{"formula": "hexagonal Hg3Li", "sg": "P6_3/mmc, no. 194", "xc": "r²SCAN", "computed band gap [eV]": 0.0, "experiment": "band gap = 0 eV (DO_19, a metal, no gap)"}
{"formula": "hexagonal ZnS", "case": "ε_biax = +2% in the (0001) plane", "xc": "PBE0@PBE", "computed band gap [eV]": 4.0, "experiment": "unstrained ZnS (2H, P63mc): band gap = 3.91 eV (2 K, gap at Gamma)"}
{"formula": "tetragonal Sr2TiSnO6", "sg": "P4/mmm, no. 123", "case": "at 2 GPa", "xc": "HSE06+D3(BJ)-ATM", "computed band gap [eV]": 3.5}
{"formula": "PtPd2NiSi4", "sg": "Pm", "case": "+1.5% biaxial strain in the (001) plane, other dimensions held", "xc": "r²SCAN", "computed band gap [eV]": 0.0}